r2SCAN on r2SCAN+rVV10 geometries predicts that a surface Zn atom (bonded to 4 O, and to Cl of the adsorbate; 1.0 Å below the adsorbate-free surface's top heavy atom) beside intact adsorbed BCl3 on (0001)-oriented wurtzite-phase ZnO, surface-hydroxylated to 5.6 bridging OH groups/nm² (coverage 0.92 per nm²) (remark: the slab has an unscreened polarization field; at best metastable, as a reacted form is lower; a bond of the surface opens) has a Bader charge of Zn (ground state) of 1.35 e and a Bader charge of Zn (with the core hole, counting its charge) of 1.92 e.